crystal  symmetry  case  theory  remark  result
ZnPt₂LaSi  #129  (100) face, 6.3 Å thick layer  r2SCAN+SOC  doubtful: it includes the strain energy of another functional's geometry  surface energy 1.20 J/m2
AgAuMg₂  #123  -  r2SCAN+D4  -  D(E) averaged from about 0.4 eV below to about 0.4 eV above EF 0.271 states/eV per atom
AgPt₃Ca₄  #166  (10-10) face, 7.1 Å thick layer  vdW-DF2  -  work function φ 3.49 eV
Au₄LaBa  #191  (11-20) face, 4.8 Å thick layer  r2SCAN+SOC  doubtful  D(E) averaged from about 0.2 eV below to about 0.2 eV above EF 0.472 states/eV per atom
CaHOF  #31  (010) face, 11.1 Å thick layer  hybrid DFT (HSE06)  -  slab thickness d between the centres of the outermost atoms 9.829 Å; shortest interatomic distance 0.967 Å
LiCl₂  #2  (100) face, 14.0 Å thick layer  hybrid DFT (HSE06)  -  electron affinity (EA) 3.80 eV
Mg7CuO8  P4/mmm  neutral Mg vacancy (site 2 of 4), 64-atom cell  DFT (PBEsol)  -  D(E) averaged from about 0.4 eV below to about 0.4 eV above EF 0.147 states/eV per atom
Ga₃Mn  #69  -  hybrid DFT (HSE06)  -  compression modulus 60 GPa